Formula, Theory, Interface energy [J/m²]
CoSi on top of SiGe(100), r²SCAN, 1.67
Tl on top of CdZnTe2(110), r²SCAN, 0.122